DFT results

r2SCAN+rVV10 predicts that trigonal GeSc4STe6 (space group P-3m1) (remark: doubtful: the gap is so narrow that the bands may be inverted) has an orientationally averaged effective hole mass (harmonic average) of 0.377 m_0.

DFT (r2SCAN) predicts that Si6GeCSn4 (space group C2) (+1.2% biaxial strain in the (001) plane) has a volume of 23.0 Å3/atom.

r2SCAN+D3(BJ)-ATM gives orthorhombic Rb3ClIBr (space group Imm2) a low-frequency dielectric constant of 5.3.

r2SCAN+rVV10 gives monoclinic Ni2LaB2 (space group C2/c) a ΔEf of -0.48 eV atom⁻¹.

DFT (r2SCAN) gives trigonal TiCrSiC3 (space group P3m1) a volume of 11.5 Å3/atom.

hybrid DFT (HSE06) gives tetragonal PdKRbH2 (space group I4mm) a computed lowest direct bandgap of 2.059 eV.

DFT (r2SCAN) predicts that tetragonal Al2Zn2Sr (space group I4/mmm) has a ρλ along the c-axis of 14.85 10⁻¹⁶ Ω m².

DFT (r2SCAN) predicts that TaO2 (space group P42/mnm) (on the lattice of VO2) (remark: without LO-TO splitting) has a highest phonon wavenumber at q = 0 (without LO–TO splitting) of 964 cm^-1.

SevenNet-0+D3(BJ) (machine-learned potential) gives rhombohedral ScSr2SbO6 (space group R-3) an incompressibility of 148 GPa.

PBEsol+DMFT predicts that tetragonal WCr3Sb8 (space group P422) (-2.4% (110) biaxial strain) has a maximum long-time d-shell magnetic moment in the paramagnetic phase of 3.745 μB and a largest instantaneous d-shell magnetic moment of 3.940 μB.

hybrid DFT (HSE06) gives B-Nb2O5 (space group C2/c) a computed lowest direct bandgap of 4.232 eV. Measurements on Nb2O5 (orthorhombic, Pbam) find a band gap of 3.5 eV.

hybrid DFT (HSE06) predicts that monoclinic Ru2NbTi (space group C2/m) has a volume of 14.9 Å3/atom.